[DFT (r2SCAN)] La2MnZnN (P4/mmm): largest on-site spin moment (sphere-integrated) = 2.92 μB
[r2SCAN+rVV10] KAgTcCl6 (P-31c): largest on-site spin moment (sphere-integrated) = 2.04 μB